Simulation summary

## NTi2Zn MAX phase (10-10), outermost layer half a layer of N, subsurface Ti2Zn
r²SCAN results
outer atoms move out from slab middle (N): -0.17 Å